[r2SCAN on r2SCAN+rVV10 geometries] a free-standing (001) film of 6 cation layers cut from polar orthorhombic (Pca21) ZrO2, polar axis c, with 3 H2O taken up on each face per 27 Å² cell, faces named by its polarization as cut (remark: not checked against measurements): energy of the uncleaved crystal above the bulk monoclinic phase (space group P21/c) = 50.0 meV per cation
[HSE06 on r2SCAN geometries] amorphous InGaZnO4 of low density (4.75 g/cm³), In atom (bonded to 6 O; to 5 O without the defect; 3.03 Å from the defect) at interstitial H (charge +1; as a hydroxyl; nearest metals Ga at 2.5 Å, In at 2.8 Å, In at 2.9 Å, In at 3.0 Å and In at 3.0 Å) (remark: such values missed their lab check, which had only other elements; a learned potential made the glass; includes a lasting rearrangement of the glass): indium-115 quadrupolar coupling C_Q = 293 MHz
[RPBE//r2SCAN+rVV10] bare Ru(0001) following oxygen adsorption, 11.9 × 10¹⁴ cm⁻² O added, removal of one surface atom as Ru(g), A = 0.76 nm² per surface cell (remark: not checked against measurements; an upper bound): removal energy at the easiest site found, with any ligands taken from the surface = 7.25 eV
[r2SCAN] 4H-SiC (P63mc) with Sb on 6.25% of the Si sites (3.0×10²¹ cm⁻³), periodic array of neutral dopants, site beside 4 C (quasi-cubic), at the undoped r2SCAN lattice, site symmetry 3m, no spin-orbit coupling (remark: the same calculation in HSE06 missed its lab check; another form is close in energy, and other methods may prefer it): optical effective mass of the undoped host in the rigid-band approximation at the same electron concentration = 0.509 m₀, unscreened plasma energy of the undoped host in the rigid-band approximation at the same electron concentration = 2.86 eV
[B2GP-PLYP-D3(BJ)//ωB97X-D3(BJ)] gas-phase dissociative electron attachment e⁻ + SiH2=NH → SiH2 + NH⁻, parent molecule: silanimine (remark: not checked against measurements): Eth (thermochemical, 0 K) = 4.43 eV
[HSE06 + transition-state theory with r2SCAN prefactors] oxygen vacancy in amorphous In–Zn–O (In:Zn = 2:1), 168-atom supercell, sample 5 (remark: a learned potential made the glass; not checked against measurements; corrected for the glass's own relaxation): activation energy of diffusion for the defect in the +2 charge state, 100–400 °C = 1.07 eV, log10 of the Arrhenius prefactor of the diffusivity in cm²/s for charge +2 between 100 and 400 °C = -0.3
[LDA] wz-GaN with a cation-site B concentration of 16.7%, -2% biaxially strained (0001) film, disorder represented by a single Ga40B8N48 SQS, concerted polarization flip through the flat-layered hexagonal structure: c-axis spontaneous polarization, half the polarization change on switching = 153.1 μC cm⁻²
[scalar-relativistic PBE0] isolated neutral P–Xe atom pair, head-on approach along the lowest potential curve found, at the stated c.m. energy (remark: not checked against measurements): r_min at 1 eV = 2.661 Å, r_min at 3 eV = 2.075 Å, r_min at 10 eV = 1.737 Å, r_min at 30 eV = 1.453 Å, r_min at 100 eV = 1.126 Å, r_min at 300 eV = 0.830 Å